Simulation summary

1. MoO(NH3)(OH)* decomposition to MoO2(NH3)* + H* over Mo/N-terminated β-Mo2N(001): rev-vdW-DF2 (remark: this method missed its lab check) Ea from the adsorbed reactant 0.76 eV
2. the reaction CH3CHOH* → CH3CHO* + H* on Mo(110): rev-vdW-DF2 (remark: this method missed its lab check) Ea from the adsorbed reactant 0.54 eV
3. dissociation of adsorbed CCHCHCO into adsorbed CCHCHC and O on Ni(111): r²SCAN+rVV10//rev-vdW-DF2 (remark: the same calculation in rev-vdW-DF2 missed its lab check) Ea from the adsorbed reactant 1.02 eV
4. dissociation of adsorbed CH2NH into adsorbed CH2N and H on Cu(111): optB88-vdW//rev-vdW-DF2 (remark: the same calculation in rev-vdW-DF2 missed its lab check) Ea from the adsorbed reactant 1.38 eV, saddle-point energy with respect to the gaseous reactant 0.62 eV